| Formula | Symmetry | Case | Functional | Remark | Result |
|---|---|---|---|---|---|
| orthorhombic HfFe6Ga6 | Immm | - | r²SCAN | - | a-axis length 4.983 Å; lattice parameter b 8.438 Å; c-axis length 8.555 Å |
| monoclinic Cd4Zn2STe5 | Cm | selenium atom occupying a tellurium lattice site (site 1 of 5), 1 in 15 | r²SCAN | - | a-axis length 19.37 Å; lattice parameter b 4.425 Å; c-axis length 8.860 Å; mean distance between the dopant and its 4 nearest neighbours 2.614 Å; change in cell volume per atom -1.127 % |
| tetragonal CaSc2Pt3 | P4/mmm | yttrium atom occupying a calcium lattice site, 1 in 4 | r²SCAN | - | a-axis length 3.307 Å; c-axis length 10.30 Å; mean distance between the dopant and its 14 nearest neighbours 3.193 Å; change in cell volume per atom 0.005 % |
| Sc3CoAu2 | P4/mmm | Zn substituting for Au, 5.56% Zn | PBEsol | - | a-axis length 3.196 Å; c-axis length 10.23 Å; mean distance between the dopant and its 14 nearest neighbours 3.040 Å; change in cell volume per atom -0.373 % |
| tetragonal Pt9CuZn2 | P4/mmm | - | r²SCAN | - | a-axis length 3.890 Å; c-axis length 11.63 Å |
| monoclinic La2NiPtO6 | C2/m | - | r²SCAN | not the ground state | a-axis length 9.715 Å; lattice parameter b 5.511 Å; c-axis length 5.671 Å |
| InAl3AsSb3 | Amm2 | Ge substituting for Al (next to 1 As and 3 Sb), 1 in 12 | r²SCAN | - | a-axis length 4.373 Å; lattice parameter b 8.706 Å; c-axis length 12.31 Å; mean distance between the dopant and its 4 nearest neighbours 2.695 Å; change in cell volume per atom 0.700 % |
| tetragonal MoPd12Sn3 | P4/mmm | - | r²SCAN | - | a-axis length 3.975 Å; c-axis length 15.94 Å |
| GaSe2 | - | iodine atom occupying a selenium lattice site (2-fold site) in a sheet, 1 in 48 | PBEsol | - | a-axis length 3.779 Å; lattice parameter b 7.714 Å; separation of the outermost nuclei along the surface normal 3.964 Å; mean distance between the dopant and its 2 nearest neighbours 3.045 Å; per-atom area change ΔA/A0 -0.069 % |
| tetragonal MgAgCu2 | I-4m2 | - | r²SCAN | - | a-axis length 3.860 Å; c-axis length 7.768 Å; volumetric mass density 7.438 g/cm³; nearest-neighbor distance averaged over all atoms 2.730 Å; separation of the closest pair of atoms 2.730 Å |
| Ag2Cu3 | - | (101)-oriented film, about 8 Å thick | PBEsol | - | a-axis length 2.783 Å; lattice parameter b 17.64 Å; nearest-neighbor distance averaged over all atoms 2.495 Å; separation of the outermost nuclei along the surface normal 7.160 Å |
| RhAgF6 | R-3 | Sb substituting for Ag, 1 in 4 | r²SCAN | - | a-axis length 5.096 Å; c-axis length 14.61 Å; mean distance between the dopant and its 6 nearest neighbours 2.186 Å; change in cell volume per atom 2.840 % |